{"formula": "Ta2Ni3Ga", "sg": "P63/mmc, No. 194", "xc": "DFT-r2SCAN", "average interband dielectric loss factor ε″ over the 800–2500 nm band": 49}